Simulation summary

At the DFT (LDA) level, a 2D sheet of MnZnPCl in R3m, #160 (3 layers) (remark: not the ground state; doubtful) shows an electron work function of 5.10 eV.
According to DFT-PBE, BaSrZr2O6 in I-42m, #121 has an elastic constant C33 of 304.6 GPa, an elastic constant C44 of 83.32 GPa, a Poisson's ratio from the Hill-averaged bulk and shear moduli of 0.244, a longitudinal acoustic velocity (polycrystalline average) of 6.798 km/s, a shear sound speed (polycrystalline) of 3.955 km/s and a ΘD (elastic) of 531.3 K.
At the DFT-r2SCAN level, RbO3Br in R3m, #160 shows a V/N of 18.0 Å3/atom.
According to DFT-r2SCAN, Nb3TiO8 in Cmmm, #65 has a mean density of states in a window of roughly ±0.4 eV centred on EF of 0.374 states/eV per atom.
According to DFT-r2SCAN, CaC2-I has a cell parameter a of 3.872 angstrom, a c-axis length of 6.406 angstrom, a crystal density of 2.216 g/cm^3, a mean nearest-neighbour distance of 1.695 angstrom and a minimum interatomic distance of 1.254 angstrom. Experimentally, CaC2 (I4/mmm) has a = 3.87, c = 6.37 Å (C11, CaC2 type, form stable below 480 C) and a density of 2.2 g/cm³ (298 K).
At the rVV10 level, Ti2CTe2 in I4/mmm, #139 shows a mean density of states in a window of roughly ±0.2 eV centred on EF of 0.926 states/eV per atom.
At the DFT-PBE level, the (010) surface of TaNbO5 in Cm (3.8 Å film) shows an E_vac − E_CBM of 3.95 eV.
According to DFT-PBE, the (110) face of stishovite (SiO2) (5.9 Å film) has an E_vac − E_CBM of 3.95 eV. Experimentally, SiO2 (amorphous) has an electron affinity of 0.9 eV (298 K).